| crystal | space group | system | method | remark | result |
|---|---|---|---|---|---|
| AlAsO4 | P21 | - | DD-r2SCANH | - | calculated energy gap 5.52 eV |
| tetragonal Fe2MnNi2Pt | P4mm | - | DFT-r2SCAN | doubtful | magnetic moment per atom 0.00 Bohr magnetons per atom |
| orthorhombic Al3Mn2Pt | Pmmm | up-up-down-down spin configuration | DFT (LDA) | - | D(E) averaged from about 0.4 eV below to about 0.4 eV above E_F 0.656 states/eV per atom; max. atomic spin moment m_s 1.581 Bohr magnetons |
| tetragonal CrNi9Sc2 | P4/mmm | - | BEEF-vdW | - | D(E) averaged from about 0.4 eV below to about 0.4 eV above E_F 1.006 states/eV per atom; DOS spin polarization near E_F 33.66 %; max. atomic spin moment m_s 1.722 Bohr magnetons |